Computed values

compound & space group & method & remark & onset of direct absorption at 1 per μm [eV] & calculated onset above band gap [eV] & onset of direct absorption at 10 per μm [eV] & direct absorption at 589 nm [per μm] & efficiency of an ideal solar cell 0.5 μm thick by direct absorption [%] \\
\hline
Ra2AmTaO6 & R-3 & r2SCAN shifted to the HSE06 gap & - & 3.20 & 0.27 & 3.24 & 0.00 & 1.5 \\
YVO3 & P21/c & r2SCAN+U shifted to the HSE06 gap & - & 3.00 & 0.20 & 3.08 & 0.00 & 4.0 \\
K4Ce3DyS8 & R-3m & r2SCAN+rVV10 shifted to the HSE06 gap & 4f levels left out & 2.96 & 0.09 & 5.43 & 0.00 & 4.6 \\
AgMo(SO4)2 & C2/m & r2SCAN+U shifted to the HSE06 gap & - & 4.05 & 0.14 & 4.37 & 0.00 & 0.0 \\
Rb2CuPuBr6 & C2/m & r2SCAN+rVV10 shifted to the HSE06 gap & - & 3.13 & 0.07 & 5.10 & 0.00 & 2.2 \\
Na3CeI6 & C2 & r2SCAN+U shifted to the HSE06 gap & - & 4.99 & 0.69 & 5.97 & 0.00 & 0.0 \\
K3Fe2H9 & P63/mmc & r2SCAN shifted to the HSE06 gap & - & 2.96 & 0.04 & 3.14 & 0.00 & 3.7 \\
Ce(OH)2Cl & P21/m & r2SCAN+U shifted to the HSE06 gap & - & 4.39 & 0.09 & 7.32 & 0.00 & 0.0 \\